C$_{11}$H$_{11}$N$_3$S$_2$ (space group P$\bar{1}$, no. 2) was studied in r2SCAN+rVV10, where its nearest-neighbour C–H distance equals 1.08 angstrom, its nearest-neighbour C–N distance equals 1.30 angstrom, its d$_{NN}$(C–C) equals 1.39 angstrom, its nearest-neighbour C–S distance equals 1.66 angstrom and its nearest-neighbour N–S distance equals 1.69 angstrom.